Calculated properties

trigonal Ge1 Si5 (P3m1, No. 156), (0001) in-plane biaxial strain of -0.75%; PBEsol on HSE06 bands + SOC (remark: doubtful); electron mobility at 300 K (mean over directions) 1335 cm²/(V s); electron mobility at 300 K (in the strained plane, on average) 1279 cm²/(V s); electron mobility at 300 K (normal to the strained plane) 1445 cm²/(V s)
hexagonal zinc telluride (P63mc, No. 186), +3.6% shear, axes [1-100] and [11-20]; PBEsol on HSE06 bands + SOC; electron mobility at 300 K (mean over directions) 1254 cm²/(V s); hole mobility at 300 K (mean over directions) 182.6 cm²/(V s); vs experimental value: unstrained ZnTe (F-43m): hole mobility 100 cm²/(V s) (298 K); unstrained ZnTe (zincblende, F-43m): electron mobility 340 cm²/(V s) (300 K)
monoclinic scandium indium nitride ScInN2 (C2/m, No. 12), +1.2% strain applied along the [001] axis; PBEsol on HSE06 bands + SOC; electron mobility at 300 K (mean over directions) 313.9 cm²/(V s); electron mobility at 300 K (along the stress) 256.7 cm²/(V s); electron mobility at 300 K (across the stress, on average) 342.5 cm²/(V s); hole mobility at 300 K (mean over directions) 71.62 cm²/(V s); hole mobility at 300 K (along the stress) 68.56 cm²/(V s); hole mobility at 300 K (across the stress, on average) 73.16 cm²/(V s)
wurtzite gallium phosphide, (11-20) in-plane biaxial strain of -2.25%; PBEsol on HSE06 bands + SOC; electron mobility at 300 K (mean over directions) 309.3 cm²/(V s); electron mobility at 300 K (in the strained plane, on average) 117.6 cm²/(V s); electron mobility at 300 K (normal to the strained plane) 692.6 cm²/(V s); hole mobility at 300 K (mean over directions) 463.4 cm²/(V s); hole mobility at 300 K (in the strained plane, on average) 574.6 cm²/(V s); hole mobility at 300 K (normal to the strained plane) 241.2 cm²/(V s); vs experimental value: unstrained GaP (sphalerite, F-43m): hole mobility 150 cm²/(V s) (293 K); unstrained GaP (zincblende, F-43m): electron mobility 160 cm²/(V s) (300 K, drift mobility)
tetragonal indium gallium aluminum nitride In2GaAlN4 (P-42m, No. 111), (001) in-plane biaxial strain of -2%; PBEsol on HSE06 bands + SOC; electron mobility at 300 K (mean over directions) 1342 cm²/(V s); electron mobility at 300 K (in the strained plane, on average) 1359 cm²/(V s); electron mobility at 300 K (normal to the strained plane) 1309 cm²/(V s); hole mobility at 300 K (mean over directions) 61.05 cm²/(V s); hole mobility at 300 K (in the strained plane, on average) 63.87 cm²/(V s); hole mobility at 300 K (normal to the strained plane) 55.40 cm²/(V s)
rhombohedral lithium barium phosphide Li4BaP2 (R-3m, No. 166); PBEsol on HSE06 bands + SOC; electron mobility at 300 K (mean over directions) 62.12 cm²/(V s); electron mobility at 300 K (in the basal plane) 59.17 cm²/(V s); electron mobility at 300 K (along c) 68.02 cm²/(V s); hole mobility at 300 K (mean over directions) 35.43 cm²/(V s); hole mobility at 300 K (in the basal plane) 42.20 cm²/(V s); hole mobility at 300 K (along c) 21.89 cm²/(V s)
trigonal S1 Se1 Zr1 (P3m1, No. 156), (0001) in-plane biaxial strain of +2%; PBEsol on HSE06 bands + SOC; electron mobility at 300 K (mean over directions) 19.58 cm²/(V s); electron mobility at 300 K (in the strained plane, on average) 25.30 cm²/(V s); electron mobility at 300 K (normal to the strained plane) 8.136 cm²/(V s); hole mobility at 300 K (mean over directions) 34.02 cm²/(V s); hole mobility at 300 K (in the strained plane, on average) 20.39 cm²/(V s); hole mobility at 300 K (normal to the strained plane) 61.27 cm²/(V s)
tetragonal Be1 Mg3 N2 O1 (P4/mmm, No. 123); PBEsol on HSE06 bands + SOC; electron mobility at 300 K (mean over directions) 361.3 cm²/(V s); electron mobility at 300 K (in the basal plane) 397.4 cm²/(V s); electron mobility at 300 K (along c) 289.0 cm²/(V s)
cubic barium gold antimonide Ba2AuSb (Fm-3m, No. 225); PBEsol on HSE06 bands + SOC; electron mobility at 300 K (mean over directions) 334.8 cm²/(V s); electron mobility at 300 K (in the strained plane, on average) 334.8 cm²/(V s); electron mobility at 300 K (normal to the strained plane) 334.8 cm²/(V s); hole mobility at 300 K (mean over directions) 133.3 cm²/(V s); hole mobility at 300 K (in the strained plane, on average) 133.3 cm²/(V s); hole mobility at 300 K (normal to the strained plane) 133.3 cm²/(V s)
hexagonal barium silver antimonide BaAgSb (P63/mmc, No. 194); PBEsol on HSE06 bands + SOC; electron mobility at 300 K (mean over directions) 147.2 cm²/(V s); electron mobility at 300 K (in the basal plane) 192.8 cm²/(V s); electron mobility at 300 K (along c) 55.75 cm²/(V s); hole mobility at 300 K (mean over directions) 954.9 cm²/(V s); hole mobility at 300 K (in the basal plane) 1294 cm²/(V s); hole mobility at 300 K (along c) 275.7 cm²/(V s)
trigonal C4 Ge1 Hf1 Ti2 (P3m1, No. 156); PBEsol on HSE06 bands + SOC; electron mobility at 300 K (mean over directions) 216.9 cm²/(V s); electron mobility at 300 K (in the basal plane) 182.6 cm²/(V s); electron mobility at 300 K (along c) 285.4 cm²/(V s); hole mobility at 300 K (mean over directions) 25.05 cm²/(V s); hole mobility at 300 K (in the basal plane) 10.22 cm²/(V s); hole mobility at 300 K (along c) 54.72 cm²/(V s)
rhombohedral gallium aluminum phosphide GaAlP2 (R3m, No. 160), pressurized to 1.5 GPa; PBEsol on HSE06 bands + SOC; electron mobility at 300 K (mean over directions) 337.9 cm²/(V s); electron mobility at 300 K (in the basal plane) 314.7 cm²/(V s); electron mobility at 300 K (along c) 384.1 cm²/(V s); hole mobility at 300 K (mean over directions) 158.6 cm²/(V s); hole mobility at 300 K (in the basal plane) 172.4 cm²/(V s); hole mobility at 300 K (along c) 130.8 cm²/(V s)
rhombohedral zirconium disulfide (R-3m, No. 166), (0001) in-plane biaxial strain of -1%; PBEsol on HSE06 bands + SOC; electron mobility at 300 K (mean over directions) 45.52 cm²/(V s); electron mobility at 300 K (in the strained plane, on average) 55.06 cm²/(V s); electron mobility at 300 K (normal to the strained plane) 26.45 cm²/(V s); hole mobility at 300 K (mean over directions) 24.62 cm²/(V s); hole mobility at 300 K (in the strained plane, on average) 12.32 cm²/(V s); hole mobility at 300 K (normal to the strained plane) 49.21 cm²/(V s); vs experimental value: ZrS2 (C6 (CdI2 type), P-3m1): electron mobility 4.3 cm²/(V s) (single crystal, 1.1e+18 carriers per cm³, in the basal plane, 298 K, Hall mobility, n-type)
rhombohedral potassium tin antimonide KSnSb (R3m, No. 160); PBEsol on HSE06 bands + SOC; electron mobility at 300 K (mean over directions) 497.7 cm²/(V s); electron mobility at 300 K (in the basal plane) 617.6 cm²/(V s); electron mobility at 300 K (along c) 258.1 cm²/(V s); hole mobility at 300 K (mean over directions) 268.3 cm²/(V s); hole mobility at 300 K (in the basal plane) 155.9 cm²/(V s); hole mobility at 300 K (along c) 493.1 cm²/(V s)
orthorhombic scandium gallium nitride Sc3GaN4 (Cmmm, No. 65); PBEsol on HSE06 bands + SOC; electron mobility at 300 K (mean over directions) 449.7 cm²/(V s); hole mobility at 300 K (mean over directions) 207.6 cm²/(V s)
rhombohedral magnesium cadmium oxide MgCdO2 (R-3m, No. 166); PBEsol on HSE06 bands + SOC; electron mobility at 300 K (mean over directions) 301.7 cm²/(V s); electron mobility at 300 K (in the basal plane) 282.0 cm²/(V s); electron mobility at 300 K (along c) 340.9 cm²/(V s); electron mobility at 300 K (in the strained plane, on average) 282.0 cm²/(V s); electron mobility at 300 K (normal to the strained plane) 340.9 cm²/(V s)
trigonal indium gallium phosphide InGaP2 (P3m1, No. 156), pressurized to 1 GPa; PBEsol on HSE06 bands + SOC; electron mobility at 300 K (mean over directions) 2159 cm²/(V s); electron mobility at 300 K (in the basal plane) 2400 cm²/(V s); electron mobility at 300 K (along c) 1675 cm²/(V s); hole mobility at 300 K (mean over directions) 184.6 cm²/(V s); hole mobility at 300 K (in the basal plane) 218.5 cm²/(V s); hole mobility at 300 K (along c) 116.7 cm²/(V s); vs experimental value: Ga0.5In0.5P (alloy, F-43m): electron mobility 3000 cm²/(V s) (2e+15 carriers per cm³, 300 K, undoped, n-type), electron mobility 3000 cm²/(V s) (2e+15 carriers per cm³, 300 K, n-type, undoped), hole mobility 40 cm²/(V s) (1e+18 carriers per cm³, 300 K, p-type, Zn-doped)
cubic MgZrIrIn intermetallic (F-43m, No. 216); PBEsol on HSE06 bands + SOC; electron mobility at 300 K (mean over directions) 42.95 cm²/(V s); electron mobility at 300 K (in the strained plane, on average) 42.95 cm²/(V s); electron mobility at 300 K (normal to the strained plane) 42.95 cm²/(V s); hole mobility at 300 K (mean over directions) 92.73 cm²/(V s); hole mobility at 300 K (in the strained plane, on average) 92.73 cm²/(V s); hole mobility at 300 K (normal to the strained plane) 92.73 cm²/(V s)
orthorhombic Al1 Ga1 N1 P1 (Pmc21, No. 26), pressurized to 3 GPa; PBEsol on HSE06 bands + SOC; electron mobility at 300 K (mean over directions) 737.5 cm²/(V s); hole mobility at 300 K (mean over directions) 100.9 cm²/(V s)
trigonal indium aluminum nitride In2AlN3 (P-3m1, No. 164), (0001) in-plane biaxial strain of -2.4%; PBEsol on HSE06 bands + SOC; electron mobility at 300 K (mean over directions) 1398 cm²/(V s); electron mobility at 300 K (in the strained plane, on average) 1322 cm²/(V s); electron mobility at 300 K (normal to the strained plane) 1550 cm²/(V s); hole mobility at 300 K (mean over directions) 34.32 cm²/(V s); hole mobility at 300 K (in the strained plane, on average) 42.52 cm²/(V s); hole mobility at 300 K (normal to the strained plane) 17.93 cm²/(V s)
rhombohedral gallium aluminum nitride GaAlN2 (R-3m, No. 166); PBEsol on HSE06 bands + SOC; electron mobility at 300 K (mean over directions) 559.9 cm²/(V s); electron mobility at 300 K (in the basal plane) 533.9 cm²/(V s); electron mobility at 300 K (along c) 611.9 cm²/(V s); hole mobility at 300 K (mean over directions) 43.54 cm²/(V s); hole mobility at 300 K (in the basal plane) 41.95 cm²/(V s); hole mobility at 300 K (along c) 46.73 cm²/(V s); vs experimental value: Al0.5Ga0.5N (alloy, P63mc): electron mobility 74 cm²/(V s) (film, 4.4e+18 carriers per cm³, n-type, Si-In co-doped); Al0.5Ga0.5N (alloy, wurtzite, P63mc): hole mobility 2.7 cm²/(V s) (film, 2.2e+17 carriers per cm³, p-type, Mg-doped, on AlN/sapphire template)
trigonal lithium hafnium nitride Li2HfN2 (P-3m1, No. 164); PBEsol on HSE06 bands + SOC; electron mobility at 300 K (mean over directions) 43.49 cm²/(V s); electron mobility at 300 K (in the basal plane) 58.88 cm²/(V s); electron mobility at 300 K (along c) 12.70 cm²/(V s); hole mobility at 300 K (mean over directions) 96.24 cm²/(V s); hole mobility at 300 K (in the basal plane) 128.0 cm²/(V s); hole mobility at 300 K (along c) 32.71 cm²/(V s)
InB3N4 (Cm), -0.5% biaxial strain in the (001) plane; PBEsol on HSE06 bands + SOC; electron mobility at 300 K (mean over directions) 105.9 cm²/(V s); electron mobility at 300 K (in the strained plane, on average) 80.60 cm²/(V s); electron mobility at 300 K (normal to the strained plane) 156.5 cm²/(V s); hole mobility at 300 K (mean over directions) 12.55 cm²/(V s); hole mobility at 300 K (in the strained plane, on average) 17.56 cm²/(V s); hole mobility at 300 K (normal to the strained plane) 2.522 cm²/(V s)
orthorhombic magnesium zinc oxide Mg2ZnO3 (Immm, No. 71), +1.6% strain applied along the [001] axis; PBEsol on HSE06 bands + SOC; electron mobility at 300 K (mean over directions) 227.8 cm²/(V s); electron mobility at 300 K (along the stress) 234.6 cm²/(V s); electron mobility at 300 K (across the stress, on average) 224.4 cm²/(V s)